DFT results

[RPBE] Ir3Se8 in R-3: RPBE adsorption energy of H = -0.744 eV, RPBE-calculated adsorption energy E_ads for CO = -1.54 eV, H adsorption energy minus CO adsorption energy (RPBE) = 0.80 eV
[RPBE] parkerite-type Rh3Bi2S2 (001): RPBE adsorption energy of H = 0.42 eV, RPBE-calculated adsorption energy E_ads for CO = -0.67 eV, H adsorption energy minus CO adsorption energy (RPBE) = 1.09 eV
[RPBE] Ti4NbN4 (001) in I4/m: RPBE adsorption energy of H = -0.433 eV
[RPBE] VNiGe (210) in Pnma: RPBE adsorption energy of H = -0.66 eV, RPBE-calculated adsorption energy E_ads for CO = -1.478 eV, H adsorption energy minus CO adsorption energy (RPBE) = 0.82 eV